DFT results

SOGGA gives Sn_Au× (12-fold site) in Au₇GaSn₂Sb₂ (gold gallium tin antimonide) (I4/mmm) (calculated in a cell of 24 atoms) a density of states within about 0.4 eV of the Fermi level of 0.474 states/eV per atom.
HSE06 hybrid DFT gives a potassium substitutional on titanium in C54 Si2Ti (12.5% K) a density of states within about 0.4 eV of the Fermi level of 0.311 states/eV per atom.
r2SCAN meta-GGA predicts that Fe2Pd4SeS3 (Cm) has a density of states within about 0.4 eV of the Fermi level of 0.517 states/eV per atom.
r2SCAN meta-GGA gives a neutral Zr vacancy (15-fold site) in Zr3AlS (Cmcm) (30-atom cell) a density of states within about 0.4 eV of the Fermi level of 0.640 states/eV per atom.
r2SCAN+SOC gives LaRhSn5 (P4/mmm) a density of states within about 0.4 eV of the Fermi level of 0.465 states/eV per atom.
GGA-PBEsol predicts that HfZn₃Ga₃ intermetallic (R-3m) has a density of states within about 0.4 eV of the Fermi level of 0.283 states/eV per atom.
r2SCAN+rVV10 gives Ta₃Mo₂Cr₃N₄ (tantalum molybdenum chromium nitride) (P4mm) a density of states within about 0.4 eV of the Fermi level of 0.305 states/eV per atom, a spin polarisation near the Fermi level of 5.57 % and a largest spin moment on one atom of 2.324 μB.
GGA-PBEsol gives a neutral Pt vacancy in NbRu2Pt (P4/mmm) (32-atom cell) a density of states within about 0.4 eV of the Fermi level of 0.816 states/eV per atom.
GGA-PBEsol predicts that Ba₄ScPb₃O₁₂ (barium scandium lead oxide) (Im-3m) has a density of states within about 0.4 eV of the Fermi level of 0.648 states/eV per atom.
GGA-PBEsol gives Cd substituting for Mg in MgTiZn6 (P4/mmm) (1 in 4) a density of states within about 0.4 eV of the Fermi level of 0.524 states/eV per atom.
MS1 predicts that Pb_As in Zr₆FeAs₂ (zirconium iron arsenide) (P-62m) (site fraction 1/6) has a density of states within about 0.4 eV of the Fermi level of 0.912 states/eV per atom.
GAM predicts that Hf substituting for Zr in Zr2TiSn (P4/mmm) (1 in 16) has a density of states within about 0.4 eV of the Fermi level of 1.357 states/eV per atom.
r2SCAN+rVV10 gives Li_Ag in La₂NiAgZn intermetallic (P2₁/m) (dopant: Li, 12.5%) a density of states within about 0.4 eV of the Fermi level of 0.728 states/eV per atom.
GGA-PBEsol predicts that Mn_Ti (site 1 of 2) in Zr₂Ti₄CrN₇ (zirconium titanium chromium nitride) (I4/mmm) (dopant: Mn, 12.5%) (remark: not the ground state) has a density of states within about 0.4 eV of the Fermi level of 0.415 states/eV per atom, a spin polarisation near the Fermi level of -3.58 %, a net spin moment of the cell of 7.252 μB and a largest spin moment on one atom of 2.749 μB.
r2SCAN meta-GGA predicts that Vac_Ba× (13-fold site) in Ba₂SrMg intermetallic (P4mm) (calculated in a cell of 32 atoms) has a density of states within about 0.4 eV of the Fermi level of 1.314 states/eV per atom.
HSEsol gives Si_Ga in FeNiGa₂ intermetallic (P4/mmm) (site fraction 1/16) a density of states within about 0.4 eV of the Fermi level of 0.230 states/eV per atom.
HSE06 hybrid DFT predicts that Cᵢ× in CoNi₇ intermetallic (P-6m2) (calculated in a cell of 24 atoms) (remark: doubtful: the cells may be in different spin or electronic states, so their differences needn't come from the stated change) has a density of states within about 0.4 eV of the Fermi level of 0.308 states/eV per atom, a spin polarisation near the Fermi level of -15.87 %, a net spin moment of the cell of 21.23 μB and a largest spin moment on one atom of 2.224 μB.
GGA-PBEsol gives Pd_Ir in Y₃Ir₂AgIn₃ intermetallic (P31m) (site fraction 1/6) a density of states within about 0.4 eV of the Fermi level of 0.589 states/eV per atom.
BEEF-vdW predicts that Mg₃PdGa intermetallic (Pmmn) (remark: doubtful: it relaxed to a cell whose proportions differ from the given one's by over 8%) has a density of states within about 0.4 eV of the Fermi level of 0.341 states/eV per atom.
HSE06 hybrid DFT gives Ga_Al in Zr₂AlSi₂ (zirconium aluminum silicide) (P-1) (site fraction 1/6) a density of states within about 0.4 eV of the Fermi level of 0.375 states/eV per atom.
r2SCAN meta-GGA gives Ta_Sc (8-fold site) in Sc₄AgZnGa₂ intermetallic (R-3m) (site fraction 1/16) a density of states within about 0.4 eV of the Fermi level of 0.642 states/eV per atom.
r2SCAN meta-GGA predicts that a neutral Mn vacancy in Mn2FeB2 (P4/mbm) (40-atom cell) has a density of states within about 0.4 eV of the Fermi level of 0.504 states/eV per atom, a spin polarisation near the Fermi level of 26.55 %, a net spin moment of the cell of 49.93 μB and a largest spin moment on one atom of 2.512 μB.
r2SCAN meta-GGA predicts that O_N (site 2 of 2) in CNNb₂ (P-6m2) (site fraction 1/12) has a density of states within about 0.4 eV of the Fermi level of 0.426 states/eV per atom.
OFR2 predicts that Mo₃Al₂C (molybdenum aluminum carbide) (P4₁32) has a density of states within about 0.4 eV of the Fermi level of 0.667 states/eV per atom.
HSE06 hybrid DFT gives LaNi2GeN (C2/c) a density of states within about 0.4 eV of the Fermi level of 0.385 states/eV per atom.
r2SCAN meta-GGA gives Hᵢ× in Hf₅Sb₃ (hafnium antimonide) (Fmmm) (calculated in a cell of 32 atoms) a density of states within about 0.4 eV of the Fermi level of 0.399 states/eV per atom.
rVV10 gives W_Mo (site 2 of 4) in C₃Mo₄N₅Ti₄ (P3m1) (dopant: W, 25%) a density of states within about 0.4 eV of the Fermi level of 0.513 states/eV per atom.
r2SCAN+SOC gives Nᵢ× in W₈Mo intermetallic (I4/mmm) (calculated in a cell of 27 atoms) a density of states within about 0.4 eV of the Fermi level of 0.486 states/eV per atom.
optPBE-vdW gives Cd_Mg (4-fold site) in beta′-Mg₉Si₅ (site fraction 1/18) a density of states within about 0.4 eV of the Fermi level of 0.105 states/eV per atom.
r2SCAN+SOC gives Vac_Mg× (11-fold site) in BaMg₆Ga₄ intermetallic (P-6m2) (calculated in a cell of 33 atoms) a density of states within about 0.4 eV of the Fermi level of 0.318 states/eV per atom.
HSE06 hybrid DFT predicts that GeS₃Se₃Y₈ (R-3m) has a density of states within about 0.4 eV of the Fermi level of 0.352 states/eV per atom.
r2SCAN meta-GGA gives a neutral Al vacancy in HfAuAl (P63/mmc) (36-atom cell) a density of states within about 0.4 eV of the Fermi level of 0.565 states/eV per atom.